DFT results

Calculations on the gas-phase dissociative ionization e⁻ + GaCl2(dmae) → GaCl(dmae) + Cl⁺ + 2 e⁻ (dmae: 2-dimethylaminoethoxo) with B2GP-PLYP-D3(BJ)//ωB97X-D3(BJ) (remark: not checked against measurements) yield a thermochemical reaction threshold ΔE(0 K) of 17.45 eV.